[rev-vdW-DF2] SiO2 (amorphous, surface OH: 4.1 nm⁻²), band of the Si-O stretch of OH bonded to Si (mixed with the bend of OH bonded to Si; the highest in wavenumber of 3 such; one mode per cell) at the reacting site after the step O-SiHCl2* + H2O → O-SiHCl(OH)* + HCl (earlier: SiHCl3 binds at O-H and loses Cl as HCl), in-plane cell area of 1.5 nm² (remark: such values missed their lab check in r2SCAN+rVV10; one small patch, and a learned potential made the glass; the product may have lower forms): wave number (harmonic) = 1001 cm-1
[r2SCAN+rVV10] β-Si3N4(10-10) with 4.5 NH2 and 4.5 NH per nm², band of the symmetric N-H stretch of hydrogen-bonded NH2 bonded to Si (6 modes per cell) at the reacting site before the step N-H* + HfCl4 → N-HfCl3* + HCl, 1.3 nm² cell (remark: such values missed their lab check in r2SCAN+rVV10): harmonic freq. (intensity-weighted avg.) = 3420 cm-1, harmonic band position after H → D exchange = 2478 cm-1
[r2SCAN+rVV10] Si(100)-(2×1) with coadsorbed NH2 and H (one pair per dimer, all NH2 along one edge of the dimer row), band of the Si-N stretch of NH2 bonded to Si (4 modes per cell), in-plane cell area of 1.2 nm²: harmonic freq. (intensity-weighted avg.) = 816 cm-1, harmonic band position after H → D exchange = 775 cm-1
[HSE06 hybrid DFT] 2H-molybdenum disulfide, substitutional oxygen impurity at the sulfur site complexed with an interstitial hydrogen atom (O_S–H_i), 2H polytype, at the measured lattice, charge 0, Cs symmetry, local vibrational mode: the 2nd highest of 4, a bend or wag of H across its bond to O: wave number within the harmonic approximation = 839 cm-1
[rev-vdW-DF2] hydroxylated α-Al2O3(0001), with 15.3 bridging OH per nm², band of the O-H stretch of hydrogen-bonded OH bonded to two Al (the 4th highest in wavenumber of 4 such; one mode per cell) at the reacting site after the step O-H* + (O)2HfCl2* → (O)3HfCl* + HCl (earlier: HfCl4 binds at O-H and loses Cl as HCl, then the grafted group loses Cl as HCl to another O-H), 1.4 nm² cell (remark: such values missed their lab check in r2SCAN+rVV10; the product may have lower forms): wave number (harmonic) = 3496 cm-1
[PBEsol at r2SCAN's lattice] gallium arsenide (GaAs), substitutional beryllium impurity at the gallium site complexed with a substitutional oxygen impurity at the arsenic site (BeGa–OAs), charge 0, C3v symmetry, local vibrational mode: the 3rd highest of 3, shared by the defect's O and Be: harmonic wavenumber for a supercell of 64 lattice sites with single-k-point sampling = 300 cm-1
[r2SCAN+rVV10] hydroxylated (001) face of monoclinic-phase HfO2 with bridge-bonded OH at an areal density of 7.6 nm⁻², band of the O-H stretch of hydrogen-bonded OH bonded to two Hf (one mode per cell) at the reacting site before the step O-H* + O-MoO2Cl* → (O)2MoO2* + HCl (earlier: MoO2Cl2 binds at O-H and loses Cl as HCl), in-plane cell area of 1.1 nm² (remark: such values missed their lab check in r2SCAN+rVV10): wave number (harmonic) = 3028 cm-1, harmonic band position after H → D exchange = 2208 cm-1
[r2SCAN+rVV10] OH-functionalized 4H-SiC(0001) with one group per top-layer Si atom, band of the Si-O stretch of O bonded to Hf and Si (mixed with the Si-O stretch of OH bonded to Si; one mode per cell) at the reacting site after the step O-H* + HfCl4 → O-HfCl3* + HCl, in-plane cell area of 1.0 nm² (remark: an idealized termination; the product may have lower forms): wave number (harmonic) = 989 cm-1, harmonic band position after H → D exchange = 992 cm-1
[r2SCAN meta-GGA] gallium phosphide (GaP), substitutional nitrogen impurity at the phosphorus site complexed with a substitutional sulfur impurity at the phosphorus site (NP–SP), charge +1, Cs symmetry, local vibrational mode: the highest of 3: wave number within the harmonic approximation = 508 cm-1, harmonic wavenumber for a supercell of 64 lattice sites with single-k-point sampling = 510 cm-1, ν̃_harm (¹⁴N → ¹⁵N at the defect's N) = 493 cm-1
[HSE06 at r2SCAN's lattice] zinc-blende SiGe (F-43m), P on Si's site next to interstitial F, an ordered alloy, charge 0, Cs symmetry, local vibrational mode: the highest of 7, mostly of atoms other than the defect's F and P: harmonic wavenumber for a supercell of 64 lattice sites with single-k-point sampling = 438 cm-1
[r2SCAN+rVV10] Ru(0001) with 0.25 ML of O in hcp hollows, (2×2), band of the symmetric C-H stretch of CH3 bonded to N (6 modes per cell) at the reacting site after the step Ti(NMe2)4 → Ti(NMe2)3* + NMe2*, in-plane cell area of 1.0 nm² (remark: such values missed their lab check in r2SCAN+rVV10; the product may have lower forms): harmonic freq. (intensity-weighted avg.) = 2928 cm-1, anharmonic wavenumber ν̃_anh (Morse approximation) = 2797 cm-1, harmonic band position after H → D exchange = 2103 cm-1
[r2SCAN+rVV10] InGaZnO4 (amorphous, surface OH: 6.9 nm⁻²), band of the O-H stretch of hydrogen-bonded OH bonded to Ga and In (one mode per cell) at the reacting site before the step O-H* + AlMe3 → O-AlMe2* + CH4, in-plane cell area of 1.2 nm² (remark: such values missed their lab check in r2SCAN+rVV10; one small patch, and a learned potential made the glass): wave number (harmonic) = 3369 cm-1, harmonic band position after H → D exchange = 2458 cm-1
[r2SCAN meta-GGA] zinc oxide (ZnO), substitutional sodium impurity at the zinc site complexed with a substitutional silicon impurity at the zinc site (NaZn–SiZn), charge +1, C1 symmetry, local vibrational mode: the 4th highest of 4, mostly of atoms other than the defect's Si (remark: its lab check passed, but had no case like this): wave number within the harmonic approximation = 778 cm-1, harmonic wavenumber for ²⁸Si → ³⁰Si isotopic substitution at the Si atom of the defect = 777 cm-1
[r2SCAN+rVV10] Ir(111) (clean), band of the antisymmetric deformation of CH3 bonded to Ir (mixed with the antisymmetric deformation of CH3 bonded to Ga; 2 modes per cell) at the reacting site after the step GaMe3 → GaMe2* + Me*, in-plane cell area of 1.0 nm² (remark: such values missed their lab check in r2SCAN+rVV10; the product may have lower forms): harmonic freq. (intensity-weighted avg.) = 1430 cm-1, harmonic band position after H → D exchange = 1040 cm-1